First-principles data

compound & space group & system & theory & remark & result & observed \\
\hline
WNbTaHf2C5 & Cm & - & r²SCAN & - & calculated E_gap 0.00 eV & - \\
wurtzite CdS & P63mc & (10-10) surface, 14.3 Å film & GGA-PBEsol & - & ionization potential 5.93 eV & CdS (P63mc): ionisation energy = 7.21 eV \\
AlGa3O6 & R3 & neutral Ga on the Al site, 40 atoms per supercell, pure elements as reference & LDA & doubtful: it includes the strain energy of another functional's geometry & energy of formation 2.98 eV & - \\
β-Sn & - & (110) facet, 12.4 Å slab & PW91 & doubtful: it includes the strain energy of another functional's geometry & γ_surf 0.46 J/m² & Sn (I41/amd): mean surface energy = 0.685 J/m² (in Sn vapour, wire stretching) \\